First-principles data

We ran DFT-r2SCAN on Y₂Ni₃RuAs₄ (#115) and found that its atomic volume is 16.2 Å³/atom.
We ran DFT-r2SCAN on La₂CrPd₃As₄ (#115) and found that its atomic volume is 19.9 Å³/atom.
When CuFeCr₄Se₄S₄ (#216) is calculated with DFT-r2SCAN, the occupation n_3d per Cu atom is 9.7, the VBM-referenced center of mass of the occupied Cu 3d partial DOS is -1.73 eV, the occupation n_3d per Fe atom is 6.2, the VBM-referenced center of mass of the occupied Fe 3d partial DOS is -4.19 eV, the occupation n_3d per Cr atom is 4.7 and the VBM-referenced center of mass of the occupied Cr 3d partial DOS is -2.46 eV.
We ran DFT-r2SCAN on Y₃RhCu₂ (#164) and found that its modulus of rigidity is 36.2 GPa, its Young's modulus E is 95.4 GPa, its negative ratio of transverse to axial strain is 0.32, its density is 6.71 g/cm3, its hydrostatic bulk modulus is 87.2 GPa and its universal anisotropy index (5G_V/GR + KV/KR − 6) is 0.01.
We ran r2SCAN+rVV10 on osmium diselenide (#12) and found that its hole effective mass along the b axis is 0.47 m_0, its hole band mass in a direction inclined at 9° to [001] is 0.77 m_0 and its hole mass 9° off the bc-plane normal is 4.0 m_0.
We ran r2SCAN+rVV10 shifted to the HSE06 gap on BaAgScTe₃ (#63) and found that its long-wavelength index of refraction is 2.97, its electronic dielectric constant is 8.81, its refractive index n (λ = 589 nm) is 3.62, its long-wavelength birefringence is 0.153, its refractive-index anisotropy at 589 nm is 0.559 and its direct absorption onset at α = 1 μm⁻¹ is 1.41 eV.
When Ir2InB2 (Fddd) is calculated with DFT-r2SCAN, the imaginary dielectric function ε2 (interband only) at 3 eV is 14 and the imaginary dielectric function ε2 (interband only) at 5 eV is 11.
When Li₃CrU₃S₈ (#166) is calculated with DFT-HSE06, the theoretical VBM–CBM gap is 0.00 eV.
We ran DFT-HSE06 on Y₅PSe₄ (#139) and found that its theoretical VBM–CBM gap is 0.00 eV.
We ran DFT-r2SCAN on La2ScTiS6 (P21/c) and found that its stiffness coefficient c46 is 2.8 GPa.
We ran DFT-r2SCAN on Na₂TcCl₂F₄ (#12) and found that its site-resolved magnetic moment (Tc) is 1.70 Bohr magnetons, its site-resolved magnetic moment (Cl) is 0.04 Bohr magnetons and its site-resolved magnetic moment (F) is 0.07 Bohr magnetons.
We ran DFT-r2SCAN on CuCo₃Pd₂Se₈ (#160) and found that its occupation n_3d per Cu atom is 9.7, its mean energy of the filled copper 3d states measured from the Fermi level is -2.66 eV, its occupation n_3d per Co atom is 7.7, its mean energy of the filled cobalt 3d states measured from the Fermi level is -1.80 eV, its occupation n_4d per Pd atom is 8.9 and its mean energy of the filled palladium 4d states measured from the Fermi level is -3.33 eV.
We ran DFT-HSE06 on Na₆H₅Cl (#12) and found that its theoretical VBM–CBM gap is 5.14 eV.
When Hf₆MnZn₅ (#71) is calculated with DFT-r2SCAN, the theoretical VBM–CBM gap is 0.00 eV.
When GdLuCu₂Ge₂ (#156) is calculated with DFT-r2SCAN, the ρλ figure of merit along the worst transport axis is 269 ×10⁻¹⁶ Ω m².
When Pd₃AuIn (#63) is calculated with DFT-r2SCAN, the imaginary dielectric function ε2 (interband only) at 0.5 eV is 48, the imaginary dielectric function ε2 (interband only) at 0.75 eV is 35, the imaginary dielectric function ε2 (interband only) at 1 eV is 24, the imaginary dielectric function ε2 (interband only) at 1.25 eV is 20, the imaginary dielectric function ε2 (interband only) at 1.5 eV is 19 and the imaginary dielectric function ε2 (interband only) at 2 eV is 16.
We ran r2SCAN+rVV10 on H₂BOF₃ (#14) and found that its bulk modulus K is 17 GPa.
When YFeCrO₅ (#14) is calculated with r2SCAN+U, the stiffness coefficient c46 is -0.8 GPa.
When Mg₃AuIn (#221) is calculated with DFT-r2SCAN, the imaginary dielectric function ε2 (interband only) at 3 eV is 9.4 and the imaginary dielectric function ε2 (interband only) at 5 eV is 2.1.
We ran DFT-r2SCAN on Ca2N2Br (C2/c) and found that its λ at the reflectance dip is 570 nm and its reflectivity at the bottom of the spectral dip is 10 %.
We ran DFT-r2SCAN on Ba₄SrZn₅ (#123) and found that its hyperbolic bandwidth is 0.00 eV and its interband ε2 averaged over 800–2500 nm is 24.
When ScNiZn (#189) is calculated with DFT-r2SCAN, the formation energy per atom is -0.44 eV/atom.
When W₃MoTe₆Se₂ (#187) is calculated with r2SCAN+rVV10, the energy above the hull (EAH) is 41 meV/atom, the cohesion energy is 4.55 eV/atom, the density is 8.94 g/cm3 and the DFT+SOC formation energy is -0.222 eV/atom.
We ran DFT-r2SCAN on Rh₉Ir₂Pd (#123) and found that its average Bader charge of Rh is 0.04 e, its average Bader charge of Ir is -0.15 e and its average Bader charge of Pd is -0.11 e.
We ran DFT-r2SCAN on VMoRu₂ (#123) and found that its density of states at the Fermi energy is 0.54 per eV per atom.
When grumiplucite (Bi₂HgS₄) is calculated with r2SCAN shifted to the HSE06 gap with spin–orbit coupling, the theoretical excess of the optical onset over the energy gap is 0.39 eV, the direct absorption onset at α = 10 μm⁻¹ is 2.15 eV, the α_direct at λ = 589 nm is 8.7 per μm and the ideal solar cell efficiency for a 0.5 μm thick absorber with direct absorption only is 21.3 %.
We ran DFT-r2SCAN on V₂Fe₃Pt₃ (#47) and found that its theoretical E_gap with SO coupling is 0.00 eV.
We ran DFT-r2SCAN on SrVCoAs₂ (#119) and found that its bulk modulus K is 65 GPa.
We ran r2SCAN+U on Sr2Co2O5 (Cm) and found that its B/G is 2.16, its speed of sound (longitudinal) is 5.04 km/s, its sound velocity vT (shear mode) is 2.70 km/s, its mean sound velocity vm is 3.01 km/s, its TD is 373 K and its κph,min is 1.0 W m-1 K-1.
When TlAg2NiF8 (P2/m) is calculated with r2SCAN+U, the electron density-of-states effective mass is 9.1 m_0, the conduction-band effective DOS at 300 K is 6.9e+20 per cm³, the energy of the next same-spin conduction band above the lowest conduction band is 0.86 eV, the effective mass (holes) is 1.5 m_0, the m*_DOS,h is 2.9 m_0 and the effective density of states at the valence band edge at 300 K is 1.2e+20 per cm³.
When La₃Pd₄P₄ (#71) is calculated with DFT-r2SCAN, the occupation n_5d per La atom is 2.1, the mean energy of the filled lanthanum 5d states measured from the Fermi level is -2.82 eV, the occupation n_4f per La atom is 0.2, the mean energy of the filled lanthanum 4f states measured from the Fermi level is -2.25 eV, the occupation n_4d per Pd atom is 9.2 and the mean energy of the filled palladium 4d states measured from the Fermi level is -3.58 eV.
We ran DFT-HSE06 on Rb₄Ni₃F₁₀ (#139) and found that its theoretical VBM–CBM gap is 6.11 eV.